Crystal, Space group, Functional, Result
YMnInSe3, Cmcm, r2SCAN+rVV10, second-order elastic constant C11 68.5 GPa; second-order elastic constant C12 20.0 GPa; second-order elastic constant C13 17.4 GPa; second-order elastic constant C22 35.5 GPa; second-order elastic constant C23 16.5 GPa; second-order elastic constant C33 82.8 GPa
RhPSe, P21/c, r²SCAN, second-order elastic constant C44 80.4 GPa; second-order elastic constant C55 60.4 GPa; second-order elastic constant C66 88.6 GPa; second-order elastic constant C15 12.5 GPa; second-order elastic constant C25 -1.9 GPa; second-order elastic constant C35 -14.7 GPa
ScCoNi2C, P4/mmm, r²SCAN, second-order elastic constant C11 351 GPa; second-order elastic constant C12 113 GPa; second-order elastic constant C13 106 GPa; second-order elastic constant C33 383 GPa; second-order elastic constant C44 59.7 GPa; second-order elastic constant C66 31.8 GPa
YCu7O12, Im-3, r²SCAN, second-order elastic constant C11 347 GPa; second-order elastic constant C12 142 GPa; second-order elastic constant C44 95.6 GPa
Cu4NiYb, F-43m, r²SCAN, second-order elastic constant C11 172 GPa; second-order elastic constant C12 95.1 GPa; second-order elastic constant C44 46.4 GPa
AuNbTa, P2_1/m, r²SCAN, second-order elastic constant C46 14.6 GPa
Zn2P2S6, C2/m, r2SCAN+rVV10, second-order elastic constant C46 -3.4 GPa
Ni3Ag2F8, C2/m, r2SCAN+U, second-order elastic constant C46 0.1 GPa
dhcp cobalt, -, r²SCAN, second-order elastic constant C11 379 GPa; second-order elastic constant C12 185 GPa; second-order elastic constant C13 112 GPa; second-order elastic constant C33 431 GPa; second-order elastic constant C44 92.0 GPa
In2Hf6N, Fm-3m, r²SCAN, second-order elastic constant C11 165 GPa; second-order elastic constant C12 119 GPa; second-order elastic constant C44 72.9 GPa
alpha-Ni2ThP2, -, r²SCAN, second-order elastic constant C44 75.9 GPa; second-order elastic constant C55 57.6 GPa; second-order elastic constant C66 83.4 GPa
Ta2CoS6, C2/m, r2SCAN+rVV10, second-order elastic constant C46 -3.9 GPa
C14H8CdN4O4, P2_1/c, r2SCAN+rVV10, second-order elastic constant C11 30.0 GPa; second-order elastic constant C12 38.8 GPa; second-order elastic constant C13 35.0 GPa; second-order elastic constant C22 109 GPa; second-order elastic constant C23 40.0 GPa; second-order elastic constant C33 77.0 GPa
alpha-manganese thiogallate, -, r²SCAN, second-order elastic constant C44 31.5 GPa; second-order elastic constant C55 20.6 GPa; second-order elastic constant C66 27.8 GPa; second-order elastic constant C15 -0.1 GPa; second-order elastic constant C25 -10.6 GPa; second-order elastic constant C35 -11.2 GPa
Sr3In2(PO4)4, P21/c, r²SCAN, second-order elastic constant C11 53.1 GPa; second-order elastic constant C12 14.7 GPa; second-order elastic constant C13 44.8 GPa; second-order elastic constant C22 81.2 GPa; second-order elastic constant C23 29.7 GPa; second-order elastic constant C33 164 GPa
Sr3Y(BO3)3, R-3, r²SCAN, second-order elastic constant C15 10.5 GPa
VSc2C3, Pbam, r²SCAN, second-order elastic constant C11 363 GPa; second-order elastic constant C12 83.8 GPa; second-order elastic constant C13 130 GPa; second-order elastic constant C22 365 GPa; second-order elastic constant C23 116 GPa; second-order elastic constant C33 317 GPa
cryolite-type sodium aluminum hexahydride, -, r²SCAN, second-order elastic constant C44 26.2 GPa; second-order elastic constant C55 24.7 GPa; second-order elastic constant C66 19.7 GPa; second-order elastic constant C15 2.0 GPa; second-order elastic constant C25 5.4 GPa; second-order elastic constant C35 -8.1 GPa
Cd3Cs2Te4, Ibam, r2SCAN+rVV10, second-order elastic constant C11 32.4 GPa; second-order elastic constant C12 15.3 GPa; second-order elastic constant C13 12.8 GPa; second-order elastic constant C22 32.8 GPa; second-order elastic constant C23 15.0 GPa; second-order elastic constant C33 30.9 GPa
YPSe3S, P-1, r2SCAN+rVV10, second-order elastic constant C24 -0.8 GPa; second-order elastic constant C25 1.5 GPa; second-order elastic constant C26 -4.8 GPa; second-order elastic constant C34 0.9 GPa; second-order elastic constant C35 -1.0 GPa; second-order elastic constant C36 0.2 GPa
GdPd2O4, I41/a, r²SCAN, second-order elastic constant C11 228 GPa; second-order elastic constant C12 130 GPa; second-order elastic constant C13 127 GPa; second-order elastic constant C33 341 GPa; second-order elastic constant C44 63.8 GPa; second-order elastic constant C66 67.1 GPa
Sr2Pt3AgGe4, P-4m2, r²SCAN, second-order elastic constant C11 158 GPa; second-order elastic constant C12 55.8 GPa; second-order elastic constant C13 86.7 GPa; second-order elastic constant C33 150 GPa; second-order elastic constant C44 43.8 GPa; second-order elastic constant C66 21.9 GPa
Ba3BiP, Pnma, r2SCAN+rVV10, second-order elastic constant C44 11.2 GPa; second-order elastic constant C55 15.8 GPa; second-order elastic constant C66 14.9 GPa
Pd8Mn2Ti, C2/m, r²SCAN, second-order elastic constant C44 84.7 GPa; second-order elastic constant C55 40.9 GPa; second-order elastic constant C66 89.8 GPa; second-order elastic constant C15 -18.9 GPa; second-order elastic constant C25 6.2 GPa; second-order elastic constant C35 16.8 GPa
RbAu3Se2, P-3m1, r2SCAN+rVV10, second-order elastic constant C11 33.6 GPa; second-order elastic constant C12 17.8 GPa; second-order elastic constant C13 16.8 GPa; second-order elastic constant C33 23.3 GPa; second-order elastic constant C44 15.4 GPa; second-order elastic constant C14 -5.4 GPa
Nb3HfC4, Cmmm, r²SCAN, second-order elastic constant C11 561 GPa; second-order elastic constant C12 126 GPa; second-order elastic constant C13 196 GPa; second-order elastic constant C22 649 GPa; second-order elastic constant C23 122 GPa; second-order elastic constant C33 566 GPa
magnesium sulfide (MgS), R3m, r²SCAN, second-order elastic constant C11 92.0 GPa; second-order elastic constant C12 48.7 GPa; second-order elastic constant C13 40.4 GPa; second-order elastic constant C33 95.9 GPa; second-order elastic constant C44 19.0 GPa; second-order elastic constant C14 -5.1 GPa
Y5Sc4Al4, C2/m, r²SCAN, second-order elastic constant C46 -5.4 GPa
AgPd3Mg2, Cmmm, r²SCAN, second-order elastic constant C11 175 GPa; second-order elastic constant C12 73.0 GPa; second-order elastic constant C13 111 GPa; second-order elastic constant C22 172 GPa; second-order elastic constant C23 108 GPa; second-order elastic constant C33 132 GPa
SnGa3Ba2, Fmmm, r²SCAN, second-order elastic constant C11 103 GPa; second-order elastic constant C12 14.9 GPa; second-order elastic constant C13 20.9 GPa; second-order elastic constant C22 74.9 GPa; second-order elastic constant C23 14.7 GPa; second-order elastic constant C33 104 GPa
Y8SiSe4S3, R-3m, r²SCAN, second-order elastic constant C11 150 GPa; second-order elastic constant C12 43.6 GPa; second-order elastic constant C13 60.0 GPa; second-order elastic constant C33 132 GPa; second-order elastic constant C44 69.4 GPa; second-order elastic constant C14 -25.4 GPa
AlBiSe, P2_1/m, r2SCAN+rVV10, second-order elastic constant C11 22.9 GPa; second-order elastic constant C12 12.6 GPa; second-order elastic constant C13 8.0 GPa; second-order elastic constant C22 76.2 GPa; second-order elastic constant C23 10.4 GPa; second-order elastic constant C33 41.3 GPa